DFT results

AlZr3C2 (P6_3/mmc), cell parameters taken from Ti3AlC2; r2SCAN; DOS within ~0.4 eV of EF: 0.368 states/eV per atom
beta-BeO, +2.4% (100) biaxial strain; r2SCAN; calculated band gap: 7.7 eV; vs experiment: unstrained BeO (P63mc): band gap 10.59 eV (ground-state structure, not zinc-blende)
Al2Ga2InP5 (I-4m2); r2SCAN+D3(BJ)-ATM+SOC; V/N: 21 A^3/atom
GaInSb2 (P-4m2); HSE06; calculated band gap: 0.4 eV; vs experiment: Ga0.5In0.5Sb (alloy, F-43m): band gap 0.43 eV
Be2Zn3SSe4 (R3m); r2SCAN; hole effective mass (harmonic mean over directions): 0.430 m_0
Tl2RuIr3Sc6 (I4mm); SG4; DOS within ~0.4 eV of EF: 0.414 states/eV per atom; formation energy referenced to the P4/mmm phases of Sc3Ru2Tl and Sc3Ir2Tl: -10.72 meV atom⁻¹
OsOI2 (Immm); vdW-DF-cx; DOS within ~0.2 eV of EF: 0.362 states/eV per atom; average vF: 6.009 10⁵ m/s
CuAg2SiTe4 (I-42m), +2% strain applied along the [001] axis; r2SCAN-L; DOS within ~0.2 eV of EF: 0.502 states/eV per atom